Simulation summary

- CdPb3S2Se2 [Pmm2]: DFT-r2SCAN (remark: doubtful: the gap is so narrow that the bands may be inverted) mean electron mass 0.27 m_e
- tetragonal BeCa3O4 [I-42m]: DFT-r2SCAN mean electron mass 0.44 m_e
- monoclinic Sn2TeSe2S4 [C2]: SCAN mean electron mass 0.52 m_e
- trigonal SnSbAsO6 [P312]: HISS mean electron mass 0.37 m_e
- hexagonal YZn3N3 [P6_3/mmc]: DFT-r2SCAN mean electron mass 0.16 m_e
- tetragonal RbK3Se2 [P-4m2]: DFT (LDA) mean electron mass 0.29 m_e
- tetragonal Cs2POF5 [I4mm]: MS-PBEl mean electron mass 0.58 m_e
- tetragonal RbLi2F3 [I4/mmm]: DFT-r2SCAN mean electron mass 0.57 m_e
- tetragonal RbLiMgS2 [I-4m2]: TASK mean electron mass 0.47 m_e
- monoclinic Ba2SrPbSe4 [P2/m]: DFT-r2SCAN (remark: doubtful) mean electron mass 0.45 m_e
- orthorhombic Cs2AuAs [Cmcm]: WC mean electron mass 0.43 m_e
- rhombohedral Zn7Se3Te4 [R3m]: DFT-r2SCAN mean electron mass 0.13 m_e
- rhombohedral Cd3Pb2STe4 [R3m]: DFT-PBEsol mean electron mass 0.48 m_e
- triclinic Ba6In4AsP7 [P1]: DFT-r2SCAN mean electron mass 0.38 m_e
- tetragonal Cs2Mg2PSb [P4mm]: DFT-r2SCAN mean electron mass 0.38 m_e
- Cd2AsBr [I-42d]: r2SCAN-L mean electron mass 0.10 m_e
- LiLuC2O6 [R-3]: WC mean electron mass 0.99 m_e
- tetragonal MgCuAgSiSe4 [I-4]: PBEsol+D3(BJ)-ATM mean electron mass 0.12 m_e
- tetragonal Pb4SSe2Te [P4/mmm]: DFT-r2SCAN mean electron mass 0.15 m_e
- tetragonal Na3Hg2In3Te8 [P-4]: DFT-PBEsol mean electron mass 0.10 m_e
- cubic strontium hexafluorozirconate (SrZrF6) [Fm-3m]: DFT-HSE06 mean electron mass 0.68 m_e
- tetragonal CuInSiSe4 [I-4]: DFT-HSE06 mean electron mass 0.20 m_e
- BeCd3Se2Te2 [Pmm2]: r2SCAN+rVV10 mean electron mass 0.13 m_e
- Na2AlGaSe4 [I-42m]: DFT-r2SCAN (remark: doubtful) mean electron mass 0.44 m_e